methylated amorphous SiO2 (a model of SiOCH), with 2.8 Si-CH3 and 1.4 OH per nm², carrying the product of O-H* + Ru(C6H6)(chd) → O-Ru(C6H6)(chd·H)*, reaction Ru(C6H6)(chd·H)* + H2 → RuH(C6H6)* + chd·H2, 1.45 nm² cell, gas at 10 Pa / transition-state theory on ωB97M-V//r2SCAN+rVV10 (remark: not checked against measurements; a lower path may exist; an unconfirmed saddle; one patch of a glass that a learned potential made; the saddle may be that of another motion; the slab may have a lower form; with estimated vibrations) / log k (base 10, k in s⁻¹) for the surface reaction from the adsorbed state at 250 °C -3.6
a-Si3N4 with 4.3 NH2/nm² and 4.3 NH/nm², reaction [C7H5O2]* + Ru(EtCp)2 → EtCp* + [C7H5O2]Ru(EtCp) (Ru(EtCp)2 = bis(ethylcyclopentadienyl)ruthenium) at a full inhibitor layer of benzoic acid (bound by PhCOOH + NH2* → C7H5O2* + NH3; 4.3 per nm²), 1.16 nm² cell, gas at 10 Pa / transition-state theory on optB88-vdW//r2SCAN+rVV10 (remark: not checked against measurements; from a constrained structure, not a true saddle; its edge-sharing tetrahedra may be unusually reactive; one patch of a glass that a learned potential made; the slab has a lower form; with estimated vibrations) / log k (base 10, k in s⁻¹) for the surface reaction from the adsorbed state at 250 °C -92.0